DFT results

We ran r²SCAN on Nb1 Ru1 V2 in Fm3̄m and found that its shear elastic modulus is 93.6 GPa, its elastic modulus (E) is 247 GPa, its lateral contraction ratio ν is 0.32, its density is 8.62 g/cm^3, its modulus of hydrostatic compression is 230 GPa and its universal anisotropy is 0.51.
When Cu4 La1 Zn2 in I4/mmm is calculated with r²SCAN, the resistivity × MFP, worst axis is 13.9 ×10⁻¹⁶ Ω m².